Computed values

BaCa2Mg intermetallic (P4/mmm)
functional: GGA-PBEsol
atomic volume: 39.9 Å³ per atom

GaAl3BP5 (R3m), under biaxial strain of -1% in the (0001) plane
functional: GGA-PBEsol
strain energy per atom: 2.268 meV atom⁻¹
mean in-plane normal stress in the tension-positive convention: -1.979 GPa